First-principles data

With DFT (r2SCAN), we obtain for Na₂BeSnF₆ (P1) a non-SOC r2SCAN band gap of 4.88 eV. With DFT (r2SCAN), we obtain for InSb3S6 (Cmc21) a non-SOC r2SCAN band gap of 1.62 eV. Calculations on La6CrO12 (R-3) with DFT (r2SCAN) yield a non-SOC r2SCAN band gap of 1.15 eV. Calculations on Li2Nb4O11 (C2/m) with DFT (r2SCAN) yield a non-SOC r2SCAN band gap of 3.15 eV. Calculations on RbAg₂CuSe₂ (Pnnm) with DFT (r2SCAN) yield a non-SOC r2SCAN band gap of 0.84 eV. Calculations on Rb₃P (P6₃/mmc) with DFT (r2SCAN) yield a non-SOC r2SCAN band gap of 0.25 eV. Calculations on CsAgYCl5 (C2/c) with DFT (r2SCAN) yield a non-SOC r2SCAN band gap of 3.79 eV. Calculations on BiTe2Br4 (P-1) with DFT (r2SCAN) yield a non-SOC r2SCAN band gap of 1.10 eV. With DFT (r2SCAN), we obtain for Y₂Sc₄C₃S₃ (C2/c) a non-SOC r2SCAN band gap of 0.16 eV. With DFT (r2SCAN), we obtain for KNb₁₃O₃₃ (C2/m) a non-SOC r2SCAN band gap of 2.29 eV. Calculations on Tl₃Ca₂PaSe₆ (C2/m) with DFT (r2SCAN) yield a non-SOC r2SCAN band gap of 1.37 eV. With DFT (r2SCAN), we obtain for BaGeSiS₄ (P2₁/m) a non-SOC r2SCAN band gap of 2.79 eV.